We ran SCAN on Zr2Pt6B (space group Fm-3m) (at the lattice parameters of V2Pt6B) and found that its electronic density of states near the Fermi level (within about 0.2 eV) is 1.003 states/eV per atom.
We ran BEEF-vdW on Nb4CdC2As (space group P-6m2) and found that its electronic density of states near the Fermi level (within about 0.2 eV) is 0.362 states/eV per atom.
We ran DFT-PBEsol on Ir2Si3 (space group P-4c2) and found that its theoretical bandgap energy is 0.0 eV.
We ran SOGGA11 on CaFe2Si2 (space group I4/mmm) (-1% axial strain in the [001] direction) and found that its electronic density of states near the Fermi level (within about 0.2 eV) is 1.013 states/eV per atom, its spin polarisation near the Fermi level is -31.97 %, its largest local spin magnetic moment μ_spin is 0.509 μB, its spin-orbit-induced magnetic anisotropy energy (positive for an easy axis) is 0.003 meV/atom, its magnetocrystalline anisotropy energy per unit volume (positive values favor an easy axis) is 0.025 MJ/m³ and its orbital magnetic moment of the most magnetic element is 0.013 μB.
When KRb2Ag3O6 (space group C2/m) is calculated with DFT-PBEsol, the E_form is -0.7 eV/atom.
When VMnIrCo (space group Pmmm) is calculated with DFT (LDA), the net magnetic moment μ is 0.3 μB per atom.
When Al2SeS (space group P2/m) is calculated with GW (G0W0@r2SCAN), the theoretical bandgap energy is 2.9 eV.
When MgVIr4Ga2 (space group P4/mmm) is calculated with DFT-PBEsol, the theoretical density is 14.76 g/cm³, the mean nearest-neighbour (NN) spacing is 2.608 angstrom, the a is 4.279 angstrom, the c-axis length is 6.046 angstrom and the average of the 14 shortest interatomic distances from the Ir site is 2.793 angstrom.
When Fe5Co2Ni (space group P4/mmm) is calculated with MEAM (force field), the volume is 12 Å^3/atom.
We ran PBEsol+DMFT on cesium trichlorovanadate(II) (space group P63/mmc) ((0001) in-plane biaxial strain of +0.5%) and found that its theoretical bandgap energy is 2.4 eV.
We ran DFT-PBEsol on TaWHf2C4 (space group C2/m) and found that its theoretical density is 14.16 g/cm³, its mean nearest-neighbour (NN) spacing is 2.221 angstrom, its a is 10.57 angstrom, its lattice parameter b is 3.166 angstrom, its c-axis length is 5.480 angstrom and its β angle of the conventional unit cell is 99.91 degrees.
We ran hybrid DFT (HSE06) on InMgSb (space group R3m) ((0001) in-plane biaxial strain of -2.4%) and found that its theoretical bandgap energy is 0.0 eV.
When CGa4Cl6O (space group R3m) (pressurized to 1 GPa) is calculated with DFT (LDA), the theoretical lowest direct bandgap is 2.573 eV.
We ran PBEsol+DMFT on Co4Pd3Fe2 (space group C2/m) and found that its maximum long-time d-shell magnetic moment in the paramagnetic phase is 2.483 μB and its maximum instantaneous local moment of a d shell is 2.743 μB.
We ran DFT (r2SCAN) on Y7Ni2TeSe (space group Imm2) (+0.5% axial strain in the [001] direction) and found that its strain-induced change in total energy is 0.151 meV/atom and its uniaxial normal stress (compression negative) is 0.339 GPa.
When Ni4SnSb (space group P4mm) is calculated with hybrid DFT (HSE06), the volume is 14 Å^3/atom.
We ran DFT (r2SCAN) on Ru7Ag (space group Fmm2) and found that its electronic density of states near the Fermi level (within about 0.2 eV) is 1.020 states/eV per atom.
We ran hybrid DFT (HSE06) on Ba2CdAs2 (space group Ibam) (+3% shear strain between [001] and [010]) and found that its mean nearest-neighbour (NN) spacing is 2.990 angstrom, its shortest center-to-vertex distance in the Cd coordination polyhedron is 2.748 angstrom and its longest Cd–neighbour distance in the first coordination sphere is 2.778 angstrom.
We ran hybrid DFT (HSE06) on YRu (space group P63/mmc) and found that its polycrystalline P-wave velocity is 4.891 km/s, its aggregate shear-wave velocity VS is 2.505 km/s and its Debye temperature ΘD from the average sound velocity is 294.4 K.
When AgMnTiTe4 (space group Imma) is calculated with DFT (r2SCAN), the net magnetic moment μ is 0.0 μB per atom.
We ran DFT (r2SCAN) on RuCo2Pt5Ni2 (space group P2/m) (remark: doubtful) and found that its bulk modulus B0 is 239 GPa.
We ran SevenNet-0 (machine-learned potential) on Hf3Ru4Sb (space group R-3m) and found that its elastic stiffness constant C44 is 30.74 GPa, its νH is 0.418, its polycrystalline P-wave velocity is 4.332 km/s, its aggregate shear-wave velocity VS is 1.629 km/s and its Debye temperature ΘD from the average sound velocity is 213.9 K.
We ran DFT-PBEsol on LaPS (space group Pnma) (+1.5% uniaxial strain along [100]) and found that its strain-induced change in total energy is 1.993 meV/atom and its uniaxial normal stress (compression negative) is 1.940 GPa.
When B20 RuGe (space group P213) is calculated with DFT-PBEsol, the volume is 14 Å^3/atom.